DFT results

Im-3m Fe(100) on Pmc21 InGaN2(100) [wurtzite (11-20)]
functional: r²SCAN+rVV10 with HSE06 band edges
remark: this method failed a lab check: a barrier's change between two metals on one substrate
n-type SBH: -0.26 eV
p-type SBH: 1.85 eV

TaPt3 on GaAs(110)
functional: r²SCAN with HSE06 band edges
remark: this method failed its lab check
n-type SBH: 0.51 eV
p-type SBH: 0.72 eV

AlAs0.25Sb0.75/In0.4375Al0.5625As interface grown on InP(001)
functional: HSE06+SOC
conduction band offset Ec(second layer) − Ec(first layer): -0.289 eV
valence band offset Ev(first layer) − Ev(second layer): 0.554 eV
calculated bandgap of the first layer: 1.263 eV
calculated bandgap of the second layer: 1.528 eV

HfGe2(010) on top of Ti3AlN(100)
functional: r²SCAN+rVV10
W_sep: 2.99 J/m^2
shortest interfacial contact distance: 2.27 Å
work function of the film minus that of the substrate: 0.53 eV

BaSnO3/YLuO3 interface grown on YLuO3(001)
functional: a dielectric-dependent hybrid+SOC
remark: this method failed a lab check: barrier for electrons
conduction band offset Ec(second layer) − Ec(first layer): 4.042 eV

ZnFe2O4(100) on top of Sr3Sn2O7(100)
functional: r²SCAN+rVV10
W_sep: 1.93 J/m^2
shortest interfacial contact distance: 1.80 Å
interface dipole barrier: 2.52 eV

CdS0.875Te0.125/MgS0.4375Se0.5625 on InP(001)
functional: HSE06+SOC
conduction band offset Ec(second layer) − Ec(first layer): 1.293 eV
valence band offset Ev(first layer) − Ev(second layer): 0.810 eV
calculated bandgap of the first layer: 1.626 eV
calculated bandgap of the second layer: 3.729 eV

AgAlS2(101)/MgGeP2(101), lattice match 2
functional: r²SCAN+rVV10 with dielectric-dependent hybrid r²SCAN band edges
remark: this method missed its lab check
valence band offset Ev(film) − Ev(substrate): -0.65 eV
conduction band offset Ec(film) − Ec(substrate): 0.89 eV

KHoS2(10-14)/PbS(110)
functional: r²SCAN+rVV10 with HSE06 band edges
remark: 4f levels left out
valence band offset Ev(film) − Ev(substrate): -1.10 eV

Fm-3m TaC(100) on F-43m SiC(110)
functional: r²SCAN+rVV10
shortest interfacial contact distance: 1.53 Å
interface dipole barrier: -1.39 eV

ZrPd3 on top of 6H-SiC(000-1)
functional: r²SCAN with HSE06 band edges
remark: this method failed its lab check
n-type SBH: 1.09 eV
p-type SBH: 1.81 eV

MgBe2N2(10-11)/monoclinic Ga2O3(100)
functional: r²SCAN+rVV10 with HSE06 band edges
valence band offset Ev(film) − Ev(substrate): 2.43 eV
conduction band offset Ec(film) − Ec(substrate): 3.69 eV